Calculated properties

crystal & space group & theory & shear modulus [GPa] & Young's modulus [GPa] \\
\hline
Pt₂TiO₆ & P4₂/mnm & r2SCAN & 84 & 228 \\